Calculated properties

DFT-PBEsol run on Ni₃Ag₂CuSn₂ (Pm, no. 6), +1.5% (010) biaxial strain finished: a-axis lattice constant = 5.408 Å, lattice constant b = 4.230 Å, lattice parameter c = 5.481 Å, density ρ = 9.786 g cm⁻³, average distance from each atom to its closest neighbor = 2.575 Å, shortest center-to-vertex distance in the Cu coordination polyhedron = 2.594 Å
DFT-PBE run on Co₆MnO₈ (Fm3̄m, no. 225) (remark: not the ground state) finished: V/N = 10 Å^3/atom
TPSS run on beta-quartz SiO₂ (remark: doubtful: it includes the strain energy of another functional's geometry) finished: energy per atom referenced to the P3221 structure = 0.78 meV atom⁻¹
DFT-PBEsol run on ZrPt₃Si₄ (Pm, no. 6), +1.5% (001) biaxial strain finished: calculated E_gap = 0.0 eV